Computed values

We ran RPBE on r2SCAN geometries on Cu diffusion via vacancies in Ti in P63/mmc, hexagonal (Ti-site substitutional–vacancy pair, vacancy also on the Ti site) (remark: the same calculation in r2SCAN missed its lab check on differences between solutes) and found that its activation energy of diffusion with equilibrium vacancies is 2.78 eV and its diffusion activation energy at constant vacancy concentration is 0.70 eV.

We ran PBEsol on r2SCAN geometries on Pt diffusion via vacancies in RuAl intermetallic in Pm-3m, cubic (Al sublattice, paired with V_Al, rich limits at the elemental references or the onset of spontaneous vacancy formation, other compounds not considered) (remark: the same calculation in r2SCAN missed its lab check; a lower, disordered structure isn't counted; a structure wasn't relaxed in its final electronic state; an upper bound; the vacancy wasn't relaxed in its final electronic state; diffusion in real samples may be far faster) and found that its activation energy of diffusion with equilibrium vacancies, Ru-rich is 5.62 eV and its activation energy of diffusion with equilibrium vacancies, Al-rich is 6.87 eV.

When Mo migration by the vacancy mechanism in TaN in P-6m2 (on Ta's site, paired with a vacancy of Ta, rich limits set by the pure elements or spontaneous vacancies, ignoring other compounds) is calculated with optB86b-vdW on r2SCAN geometries (remark: the same calculation in r2SCAN missed its lab check; diffusion in real samples may be far faster), the activation energy of diffusion with equilibrium vacancies, Ta-rich is 7.09 eV and the activation energy of diffusion with equilibrium vacancies, N-rich is 4.42 eV.

We ran RPBE on r2SCAN geometries on Si vacancy (Vac_Si) diffusion in CoSi2 (cobalt silicide) in Fm-3m, cubic (self-diffusion, chemical potentials bounded by the elemental phases or spontaneous vacancy formation, competing compounds not considered) (remark: the same calculation in r2SCAN missed its lab check; an upper bound; diffusion in real samples may be far faster) and found that its activation energy of diffusion with equilibrium vacancies, Co-rich is 3.06 eV and its activation energy of diffusion with equilibrium vacancies, Si-rich is 3.68 eV.

We ran RPBE on r2SCAN geometries on Co diffusion via vacancies in VN (vanadium nitride) in P-6m2, hexagonal (substitutional on the V site, paired with a V vacancy, chemical potentials limited by the elemental phases or spontaneous vacancy formation, competing compounds neglected) (remark: the same calculation in r2SCAN missed its lab check; diffusion in real samples may be far faster) and found that its activation energy of diffusion with equilibrium vacancies, V-rich is 5.89 eV and its activation energy of diffusion with equilibrium vacancies, N-rich is 3.94 eV.

When Au diffusion via vacancies in NiAl intermetallic in Pm-3m, cubic (Al sublattice, paired with V_Al, rich limits at the elemental references or the onset of spontaneous vacancy formation, other compounds not considered) is calculated with r²SCAN (remark: this method missed its lab check; diffusion in real samples may be far faster), the activation energy of diffusion with equilibrium vacancies, Ni-rich is 3.26 eV and the activation energy of diffusion with equilibrium vacancies, Al-rich is 4.32 eV.

We ran PBEsol on r2SCAN geometries on Mg migration by the vacancy mechanism in CuAl2 in I4/mcm (on Al's site, paired with a vacancy of Al, rich limits set by the pure elements or spontaneous vacancies, ignoring other compounds) (remark: the same calculation in r2SCAN missed its lab check; an upper bound; diffusion in real samples may be far faster) and found that its activation energy of diffusion with equilibrium vacancies, Cu-rich is 1.72 eV and its activation energy of diffusion with equilibrium vacancies, Al-rich is 1.98 eV.

We ran r²SCAN on Mn migration by the vacancy mechanism in TaSi2 in P6222 (on Ta's site, paired with a vacancy of Ta, rich limits set by the pure elements or spontaneous vacancies, ignoring other compounds) (remark: this method missed its lab check; an upper bound; a lower path may be missing; diffusion in real samples may be far faster) and found that its activation energy of diffusion with equilibrium vacancies, Ta-rich is 9.03 eV and its activation energy of diffusion with equilibrium vacancies, Si-rich is 7.65 eV.

We ran RPBE on r2SCAN geometries on Al diffusion via vacancies in W in Im-3m, cubic (W-site substitutional–vacancy pair, vacancy also on the W site) (remark: the same calculation in r2SCAN missed its lab check on differences between solutes) and found that its activation energy of diffusion with equilibrium vacancies is 4.91 eV and its diffusion activation energy at constant vacancy concentration is 1.67 eV.

When Ti diffusion via vacancies in HfN (hafnium nitride) in Fm-3m, cubic (Hf sublattice, paired with V_Hf, rich limits at the elemental references or the onset of spontaneous vacancy formation, other compounds not considered) is calculated with PBEsol on r2SCAN geometries (remark: the same calculation in r2SCAN missed its lab check; diffusion in real samples may be far faster), the activation energy of diffusion with equilibrium vacancies, Hf-rich is 6.20 eV and the activation energy of diffusion with equilibrium vacancies, N-rich is 4.30 eV.

We ran RPBE on r2SCAN geometries on Co diffusion via vacancies in NbN (niobium nitride) in P-6m2, hexagonal (Nb sublattice, paired with V_Nb, rich limits at the elemental references or the onset of spontaneous vacancy formation, other compounds not considered) (remark: the same calculation in r2SCAN missed its lab check; diffusion in real samples may be far faster) and found that its activation energy of diffusion with equilibrium vacancies, Nb-rich is 4.93 eV and its activation energy of diffusion with equilibrium vacancies, N-rich is 3.02 eV.

When Co diffusion via vacancies in TiC (titanium carbide) in Fm-3m, cubic (C sublattice, paired with V_C, rich limits at the elemental references or the onset of spontaneous vacancy formation, other compounds not considered) is calculated with PBEsol on r2SCAN geometries (remark: the same calculation in r2SCAN missed its lab check; a lower path may be missing; diffusion in real samples may be far faster), the activation energy of diffusion with equilibrium vacancies, Ti-rich is 2.06 eV and the activation energy of diffusion with equilibrium vacancies, C-rich is 2.73 eV.

When Mo diffusion via vacancies in Ti2N (titanium nitride) in P42/mnm, tetragonal (Ti sublattice, paired with V_Ti, rich limits at the elemental references or the onset of spontaneous vacancy formation, other compounds not considered) is calculated with RPBE on r2SCAN geometries (remark: the same calculation in r2SCAN missed its lab check; diffusion in real samples may be far faster), the activation energy of diffusion with equilibrium vacancies, Ti-rich is 6.31 eV and the activation energy of diffusion with equilibrium vacancies, N-rich is 4.53 eV.

When Ta vacancy (Vac_Ta) diffusion in TaC (tantalum carbide) in Fm-3m, cubic (self-diffusion, chemical potentials bounded by the elemental phases or spontaneous vacancy formation, competing compounds not considered) is calculated with PBEsol on r2SCAN geometries (remark: the same calculation in r2SCAN missed its lab check; diffusion in real samples may be far faster), the activation energy of diffusion with equilibrium vacancies, Ta-rich is 8.93 eV and the activation energy of diffusion with equilibrium vacancies, C-rich is 8.50 eV.

We ran PBEsol on r2SCAN geometries on Mo diffusion via vacancies in Re in P63/mmc, hexagonal (Re-site substitutional–vacancy pair, vacancy also on the Re site) (remark: the same calculation in r2SCAN missed its lab check on differences between solutes) and found that its activation energy of diffusion with equilibrium vacancies is 5.10 eV and its diffusion activation energy at constant vacancy concentration is 1.60 eV.

We ran RPBE on r2SCAN geometries on Mo vacancy (Vac_Mo) diffusion in Mo2C (molybdenum carbide) in Pbcn, orthorhombic (self-diffusion, axes a < c < b, rich limits set by the pure elements or spontaneous vacancies, ignoring other compounds) (remark: the same calculation in r2SCAN missed its lab check; diffusion in real samples may be far faster) and found that its activation energy of diffusion with equilibrium vacancies, Mo-rich is 4.94 eV and its activation energy of diffusion with equilibrium vacancies, C-rich is 4.67 eV.

When Al diffusion via vacancies in ZrN (zirconium nitride) in Fm-3m, cubic (N sublattice, paired with V_N, rich limits at the elemental references or the onset of spontaneous vacancy formation, other compounds not considered) is calculated with PBEsol on r2SCAN geometries (remark: the same calculation in r2SCAN missed its lab check; diffusion in real samples may be far faster), the activation energy of diffusion with equilibrium vacancies, Zr-rich is 2.32 eV and the activation energy of diffusion with equilibrium vacancies, N-rich is 5.29 eV.

We ran PBEsol on r2SCAN geometries on Cu diffusion via vacancies in NiSi (nickel silicide) in Pnma, orthorhombic (substitutional on the Si site, paired with a Si vacancy, b < a < c setting, chemical potentials limited by the elemental phases or spontaneous vacancy formation, competing compounds neglected) (remark: the same calculation in r2SCAN missed its lab check; diffusion in real samples may be far faster) and found that its activation energy of diffusion with equilibrium vacancies, Ni-rich is 2.23 eV and its activation energy of diffusion with equilibrium vacancies, Si-rich is 3.41 eV.

When Ti vacancy (Vac_Ti) diffusion in CNTi2 in I41/amd, tetragonal (ordered alloy, self-diffusion of a constituent element) is calculated with optB86b-vdW on r2SCAN geometries (remark: the same calculation in r2SCAN missed its lab check; diffusion in real samples may be far faster), the activation energy for diffusion including the vacancy formation energy relative to bulk titanium is 10.35 eV.

We ran r²SCAN on Na diffusion via vacancies in WSi2 (tungsten silicide) in I4/mmm, tetragonal (Si sublattice, paired with V_Si, rich limits at the elemental references or the onset of spontaneous vacancy formation, other compounds not considered) (remark: this method missed its lab check; may not be converged with the cell's size; diffusion in real samples may be far faster) and found that its activation energy of diffusion with equilibrium vacancies, W-rich is 2.71 eV and its activation energy of diffusion with equilibrium vacancies, Si-rich is 3.17 eV.

We ran PBEsol on r2SCAN geometries on Mo vacancy (Vac_Mo) diffusion in MoN (molybdenum nitride) in Pnma, orthorhombic (self-diffusion, axes b < c < a, rich limits set by the pure elements or spontaneous vacancies, ignoring other compounds) (remark: the same calculation in r2SCAN missed its lab check; the perfect host can distort, which makes this less sure; a lower path may be missing; diffusion in real samples may be far faster) and found that its activation energy of diffusion with equilibrium vacancies, Mo-rich is 4.14 eV and its activation energy of diffusion with equilibrium vacancies, N-rich is 3.07 eV.

When Co migration by the vacancy mechanism in Os in P63/mmc (on Os's site, paired with a vacancy of Os) is calculated with optB86b-vdW on r2SCAN geometries (remark: the same calculation in r2SCAN missed its lab check on differences between solutes), the activation energy of diffusion with equilibrium vacancies is 5.89 eV and the diffusion activation energy at constant vacancy concentration is 2.58 eV.

We ran optB86b-vdW on r2SCAN geometries on Cu diffusion via vacancies in Mo in Im-3m, cubic (Mo-site substitutional–vacancy pair, vacancy also on the Mo site) (remark: the same calculation in r2SCAN missed its lab check on differences between solutes) and found that its activation energy of diffusion with equilibrium vacancies is 3.88 eV and its diffusion activation energy at constant vacancy concentration is 0.98 eV.

When Cu diffusion via vacancies in RuTi intermetallic in Pm-3m, cubic (Ru sublattice, paired with V_Ru, rich limits at the elemental references or the onset of spontaneous vacancy formation, other compounds not considered) is calculated with r²SCAN (remark: this method missed its lab check; an upper bound; diffusion in real samples may be far faster), the activation energy of diffusion with equilibrium vacancies, Ru-rich is 6.91 eV and the activation energy of diffusion with equilibrium vacancies, Ti-rich is 5.21 eV.

We ran RPBE on r2SCAN geometries on W diffusion via vacancies in Zr in P63/mmc, hexagonal (Zr-site substitutional–vacancy pair, vacancy also on the Zr site) (remark: the same calculation in r2SCAN missed its lab check on differences between solutes) and found that its activation energy of diffusion with equilibrium vacancies is 2.69 eV and its diffusion activation energy at constant vacancy concentration is 0.64 eV.

We ran PBEsol on r2SCAN geometries on Li diffusion via vacancies in Ru in P63/mmc, hexagonal (Ru-site substitutional–vacancy pair, vacancy also on the Ru site) (remark: the same calculation in r2SCAN missed its lab check on differences between solutes) and found that its activation energy of diffusion with equilibrium vacancies is 4.83 eV and its diffusion activation energy at constant vacancy concentration is 1.79 eV.

When Al diffusion via vacancies in Ta2N (tantalum nitride) in P-31m, trigonal (Ta sublattice, paired with V_Ta, rich limits at the elemental references or the onset of spontaneous vacancy formation, other compounds not considered) is calculated with optB86b-vdW on r2SCAN geometries (remark: the same calculation in r2SCAN missed its lab check; diffusion in real samples may be far faster), the activation energy of diffusion with equilibrium vacancies, Ta-rich is 6.00 eV and the activation energy of diffusion with equilibrium vacancies, N-rich is 4.45 eV.

When Ag diffusion via vacancies in Ta2C (tantalum carbide) in P-3m1, trigonal (Ta sublattice, paired with V_Ta, rich limits at the elemental references or the onset of spontaneous vacancy formation, other compounds not considered) is calculated with PBEsol on r2SCAN geometries (remark: the same calculation in r2SCAN missed its lab check; diffusion in real samples may be far faster), the activation energy of diffusion with equilibrium vacancies, Ta-rich is 7.74 eV and the activation energy of diffusion with equilibrium vacancies, C-rich is 6.74 eV.

We ran PBEsol on r2SCAN geometries on Zn diffusion via vacancies in Ti5Si3 (titanium silicide) in P63/mcm, hexagonal (Ti sublattice, paired with V_Ti, rich limits at the elemental references or the onset of spontaneous vacancy formation, other compounds not considered) (remark: the same calculation in r2SCAN missed its lab check; diffusion in real samples may be far faster) and found that its activation energy of diffusion with equilibrium vacancies, Ti-rich is 5.31 eV and its activation energy of diffusion with equilibrium vacancies, Si-rich is 3.97 eV.

When Ni diffusion via vacancies in TiSi2 (titanium silicide) in Fddd, orthorhombic (substitutional on the Si site, paired with a Si vacancy, a < b < c setting, chemical potentials limited by the elemental phases or spontaneous vacancy formation, competing compounds neglected) is calculated with RPBE on r2SCAN geometries (remark: the same calculation in r2SCAN missed its lab check; diffusion in real samples may be far faster), the activation energy of diffusion with equilibrium vacancies, Ti-rich is 1.96 eV and the activation energy of diffusion with equilibrium vacancies, Si-rich is 2.73 eV.

When W diffusion via vacancies in Ta2AlC (tantalum aluminum carbide) in P63/mmc, hexagonal (Al-site substitutional–vacancy pair, vacancy also on the Al site) is calculated with RPBE on r2SCAN geometries (remark: the same calculation in r2SCAN missed its lab check; diffusion in real samples may be far faster), the activation energy for diffusion including the vacancy formation energy relative to bulk aluminum is 4.09 eV.

We ran optB86b-vdW on r2SCAN geometries on Mo diffusion via vacancies in TiB2 (titanium boride) in P6/mmm, hexagonal (Ti sublattice, paired with V_Ti, rich limits at the elemental references or the onset of spontaneous vacancy formation, other compounds not considered) (remark: the same calculation in r2SCAN missed its lab check; may not be converged with the cell's size; diffusion in real samples may be far faster) and found that its activation energy of diffusion with equilibrium vacancies, Ti-rich is 11.95 eV and its activation energy of diffusion with equilibrium vacancies, B-rich is 8.66 eV.